[r2SCAN+rVV10] clean GaAs(110), etch step *GaBr + HBr(g) → *GaBr-Br + H (on 1 As), where Br is shared with Ga (HBr splitting its H-Br bond; once the site has reacted with 1 HBr), 1.35 nm² cell (remark: not checked against measurements; a barrierless path may exist; a higher saddle may lie on the way; the molecule first splits at other atoms; the saddle covers only a later part of the step): activation barrier (from the start of the path) = 0.95 eV, transition-state energy (relative to the separated reactants) = -0.46 eV
[LAK on r2SCAN geometries] amorphous indium-gallium oxide (1:2 In:Ga), Ga atom (bonded to 4 O at 1.83 to 1.87 Å) (the lower in coupling of 2 such), defect-free, quenched sample 6 (remark: such values missed their lab check; a learned potential made the glass): quadrupole coupling C_Q of ⁷¹Ga = -12.9 MHz
[RPBE on r2SCAN+rVV10 geometries] a shorted capacitor of polar (Pca21) HfO2 (001) between Ta-ended TaN(111) electrodes, 8 cation planes thick, rock-salt TaN strained to fit the film, abrupt single-domain model, polarization counted from cubic fluorite (remark: not checked against measurements; an electrode reconstructed): out-of-plane electric field in the film (negative if it opposes the polarization) = 4.6 MV/cm
[r2SCAN-D4/SMD//B3LYP-D4] the aqueous cleavage of the Zr-O bond of ZrF3-OZr(OH)3 (a cluster model of ZrO2) by H3PO4, 3 further explicit waters, etchant at 1 mol/L, a path on which the metal first binds the new group (remark: this method missed its lab check; the change with temperature is unreliable; the metal has fewer neighbors than in many solids, so may react far more easily than its film; the metal may hold too few waters; ωB97M-V's barriers on metals are below measured ones; forms with a further bridge, which can be much lower, were left out): log10 of the Eyring rate per bond in s⁻¹ (80 °C, 1 mol/L of etchant) = 6.3, log10 of the Eyring rate per bond in s⁻¹ (160 °C, 1 mol/L of etchant) = 7.6
[r2SCAN molecular dynamics] amorphous SiO2 with 2.1 OSiMe3/nm² and 2.1 OH/nm², recoil ejection of Si(OH)2 from the surface, kick along the outward normal to the group Si(OH)2 as a whole, which has 2 Si-O bonds to the surface and whose Si lies 4.83 Å below the highest atom, 1.45 nm² cell at 0 K, one trajectory after a recoil of 17.43 eV, the departing fragment being the kicked atoms with any ligands that hung on them, less any that have broken away (remark: may be off, as the trajectory didn't conserve energy well; a learned potential made the glass): kinetic energy of the departing fragment along the normal (at 340.7 fs) = 0.21 eV, kinetic energy of the departing fragment along the normal (at 395.72 fs) = 0.17 eV, kinetic energy of the departing fragment along the normal (at 454.26 fs) = 0.44 eV, kinetic energy of the departing fragment along the normal (at 501.87 fs) = 0.20 eV
[LAK on r2SCAN geometries] amorphous mixed oxide of indium, gallium and zinc in the atomic proportions 1:3:6, Zn atom (bonded to 4 O; 3.70 Å from the defect) at an O vacancy (charge +2; the missing O was bonded to 4 Zn; nearest metals Zn at 2.4 Å, Zn at 2.8 Å, Zn at 3.0 Å, Zn at 3.1 Å and Ga at 3.6 Å) (remark: such values missed their lab check; a learned potential made the glass; includes a lasting rearrangement of the glass): quadrupole coupling C_Q of ⁶⁷Zn = 24.8 MHz
[rev-vdW-DF2] β-Si3N4(0001) (NH2: 6.0 nm⁻², NH: 6.0 nm⁻²), band of the antisymmetric N-H stretch of NH2 bonded to Si (one mode per cell) at the reacting site before the step N-H* + N-HfCl3* → (N)2HfCl2* + HCl (earlier: HfCl4 binds at N-H and loses Cl as HCl), 1.5 nm² cell: mean length of the stretching bonds = 1.018 Å
[r2SCAN] hafnon (hafnium(IV) silicate), nickel substitutional on hafnium, net spin 3 μB at charge +1 and 2 μB at charge 0 (remark: the spin is unsure; such energies were too low in their lab check): vertical emission energy if radiative (electron capture at charge +1) = 4.59 eV, vertical photoionization energy (hole release from charge +1) = 1.41 eV
[r2SCAN with semicore states] amorphous mixed oxide of indium, gallium and zinc in the atomic proportions 2:3:1, Ga atom (bonded to 4 O at 1.83 to 1.87 Å), defect-free, quenched sample 6 (remark: such values missed their lab check; a learned potential made the glass): quadrupole coupling C_Q of ⁷¹Ga = 8.0 MHz
[rev-vdW-DF2//r2SCAN+rVV10] fluorinated wurtzite ZnO(10-10) with 11.9 F/nm², ligand transfer F* + SiHCl3 → Cl* + SiHFCl2, which hands Cl to a top Zn atom (originally bonded to 4 F and 1 O), 1.34 nm² cell (remark: r2SCAN+rVV10 missed its lab check on barriers; a higher saddle may lie on the way; a more strongly bound state lies off this path; includes a rearrangement after desorption; the saddle covers only a later part of the step; the surface is metastable, as it has a lower form): overall barrier (largest rise from any state to a later one, desorption included) = 0.68 eV
[HSE06] 4H-carborundum in P6_3mc, palladium substitutional on silicon, 4H polytype, charge -2, spin 1, on the hexagonal site of Si, about C3v symmetry, nucleus: Si with 4 C at 1.81 to 1.91 Å, 3.1 Å from the atom with the most spin, mean of 3 alike (remark: the ground state is unsure): net spin on the atom (in its Voronoi cell) = 0.004 electrons, net s spin on the atom (in its PAW sphere) = -0.001 electrons, net p spin on the atom (in its PAW sphere) = -0.002 electrons, net d spin on the atom (in its PAW sphere) = 0.004 electrons
[HSE06] α-Al2O3 in R-3c, Re on Al's site, charge +2, spin 1, about C1 symmetry, nucleus: Al with 6 O at 1.84 to 1.96 Å, 3.33 Å from the atom with the most spin, the higher in axial coupling's size of 2 such (remark: the isotropic part lacks core polarization): principal ²⁷Al hyperfine value (smallest in size) = 7.68 MHz, principal ²⁷Al hyperfine value (middle in size) = 7.88 MHz, principal ²⁷Al hyperfine value (largest in size) = 11.1 MHz
[PBEsol (partly with r2SCAN force constants) + T-matrix] wurtzite aluminium nitride, tin substitutional on aluminum, charge -1 (remark: not checked against measurements; the defect's scattering is probably a little low; a charged defect's resonance can depend on the cell's size): lowest resonant phonon-scattering frequency (sharp or broad, from the scattering phase shifts) = 2.3 THz
[r2SCAN] In at the coincidence interface of Ru(0001) with β-Si3N4(0001), one solute atom per 1.58 nm², matched at 25:3 surface cells, rotated by 30°, Si3N4 strained by 2.6% and 2.6% (remark: this method missed its lab check; an idealized interface, with no sites tried inside the Si3N4; may not be fully relaxed; the fracture surfaces are metastable): Rice-Wang change in the work of separation per solute atom (negative if embrittling) (solute on the Ru fracture surface) = -1.08 eV, change in the work of separation per area (solute on the Ru fracture surface) = -0.11 J/m²
[r2SCAN] P-4m2 GaAlAs2 with 3.4×10²⁰ Zn atoms/cm³ occupying 3.12% of the Al positions, ordered alloy, periodic array of neutral dopants, at the undoped r2SCAN lattice, no spin-orbit coupling (remark: not checked against measurements): band velocity relative to the undoped band's (corrected for the array's band folding, at the Fermi surface) = 0.96, spectral weight kept by the unfolded band (at the Fermi surface) = 90 %, share of the band on Zn (at the Fermi surface) = 2.2 %, share of the band on the replaced atom before doping (at the Fermi surface) = 0.2 %
[rev-vdW-DF2] solid Co(C12H12) (C12H12 has SMILES c1c[cH-]c(CCc2ccc[cH-]2)c1), molecular crystal, space group P-3c1, 18 formula units per primitive cell: mean Co-C bond length = 2.087 Å, shortest intermolecular C-H contact = 2.64 Å, shortest intermolecular C-C contact = 3.47 Å, shortest intermolecular H-H contact = 2.34 Å, shortest intermolecular Co-C contact = 3.97 Å
[LAK on r2SCAN geometries] amorphous mixed oxide of indium, gallium and zinc in the atomic proportions 5:1:6, O atom (bonded to 2 In and 2 Zn at 1.93 to 2.21 Å), defect-free, quenched sample 5 (remark: such values missed their lab check; a learned potential made the glass): quadrupole coupling C_Q of ¹⁷O = 1.25 MHz
[r2SCAN+rVV10] C substituting for Si at the coincidence interface of Pnma NiSi(010) with two sheets of graphene, one solute atom per 1.13 nm², matched at 4:21 surface cells, rotated by 12.6°, graphene strained by 2.4% and 1% (remark: not checked against measurements; an idealized interface, with no sites tried inside the graphene; a lower, rearranged form isn't counted; the solute relaxes over 1 Å off that site): segregation energy from a substitutional site in bulk NiSi (negative if bound) (most stable site) = -1.54 eV
[LAK + Landauer transport] Ta at the Σ3 (111)[1-10] symmetric tilt grain boundary (coherent twin) in fcc Ir, substituting for Ir, 3.12 solute atoms per nm² (remark: the same calculation in r2SCAN missed its lab check on pure metals' clean boundaries; may not be converged): specific resistance added to the clean boundary's = 0.227 fΩ m², specific resistance = 0.327 fΩ m², mean electron reflection probability = 37.7 %, Landauer conductance per area = 1.155 ×10¹⁵ S/m²
[LAK on r2SCAN geometries] amorphous mixed oxide of indium, gallium and zinc in the atomic proportions 1:1:2, H atom (neighbours Zn at 1.71 Å (which has 3 O), Ga at 1.74 Å (4 O); nearest O at 2.51 and 2.58 Å) at interstitial H (charge -1; as H on metal; nearest metals Zn at 1.7 Å, Ga at 1.7 Å, Zn at 2.6 Å, Ga at 3.2 Å and In at 3.3 Å) (remark: such values missed their lab check, which had only other elements; a learned potential made the glass; usually not the lowest form at this charge; includes a lasting rearrangement of the glass): quadrupole coupling C_Q of ²H = 0.048 MHz, field-gradient asymmetry η = 0.76
[r2SCAN] molybdenum in Im-3m, suspended (110)-oriented film, 4.91 nm in thickness,, 22 atomic layers: relaxed interlayer spacing (layers 1 and 2 from the top) = 2.123 Å, relaxed interlayer spacing (layers 2 and 3 from the top) = 2.242 Å, relaxed interlayer spacing (layers 3 and 4 from the top) = 2.230 Å
[HSE06 ΔSCF] amorphous HfO2 on an amorphous Al2O3 substrate, Hf atom (bonded to 6 O at 2.02 to 2.41 Å; 2.2 Å from the defect's centre; 3.6 Å into the amorphous HfO2 from the interface) at an O vacancy (charge 0; 5.1 Å into the amorphous HfO2 from the interface) in a stack (remark: atoms' shifts narrowly missed their lab check; one small model of the interface; the frozen core made Hf's shifts 21% too large in test molecules): core-level Hf 4f binding-energy shift (relative to the same atom without the defect) = -0.47 eV
[r2SCAN+rVV10] amorphous Ta3N5, reaction Ta-N + H2 → Ta-H + H-N of one molecule with one Ta-N bond, at one 2.18 Å bond picked as typical, with the attacked Ta bonded to 6 N, and the leaving N to 3 Ta at angles of 92° and 95° to the bond, in the product (remark: a learned potential made the glass; other bonds change too; the attacked bond doesn't fully break): Bader charge of the attacked Ta = 2.52 e, Bader charge of the leaving N = -1.50 e, Bader charge of the molecule's attacking H = -0.52 e, Bader charge of the transferred H = 0.42 e
[HSE06 on r2SCAN+rVV10 geometries] isolated slab with 6 metal-atom layers built from bulk ferroelectric Pca21 Hf0.5Zr0.5O2 in the (100) orientation, polar axis c, Hf and Zr in alternate planes, with 1 HF taken up on each face per 26 Å² cell (remark: not checked against measurements; the bare film is only metastable; sensitive to the arrangement of H): change in ionisation energy from the bare film (from the bulk band edge, mean of both faces) = 0.16 eV